First-principles data

- a Si dangling bond (backed by three Si) near the interface of SiO2 on Si(001), 0.7 Å into the Si from interface 2, total charge 0, reaction: Si-H → bare Si + H in a nearby bond: r2SCAN + transition-state theory with a kT/h prefactor (remark: one path at one site in one model; the products have a lower arrangement; the same calculation in HSE06 missed its lab check) log10(k_reverse [s⁻¹]) at 125 °C, incl. ZPE 10.2, log10(k_reverse [s⁻¹]) at 400 °C, incl. ZPE 11.6